Calculated properties

Ga2IrSc (Cmcm, orthorhombic), at 1.5 GPa by r2SCAN → mean atomic volume 17 A^3/atom